First-principles data

According to HSEsol, cubic SnBi$_{24}$GeO$_{40}$ in No. 195 has a V/N of 16 Å³ per atom. At the HSE06 level, monoclinic Mg$_{3}$SeS$_{2}$ in No. 9 shows a calculated minimum direct energy gap of 4.08 eV. According to r²SCAN, orthorhombic NiHf$_{3}$N in No. 63 has a calculated VBM–CBM gap of 0.0 eV. According to r²SCAN, CaBi4O8 in P-1 has a r2SCAN electronic dielectric constant of 5.22.